DFT results

With r2SCAN meta-GGA, we obtain for CaZrB2O6 (R-3) (at 600 K) a median MFP of heat-carrying phonons of 9.7 nm, a median group speed of heat-conducting phonon modes of 3.4 km s⁻¹ and a τ_median of heat-conducting phonons of 2.4 ps.

With r2SCAN meta-GGA, we obtain for CrInZnS4 (Imma) (at 300 K) a frequency below which phonons contribute 50% of κ_L of 42 cm-1 and a frequency below which phonons contribute 90% of κ_L of 115 cm-1.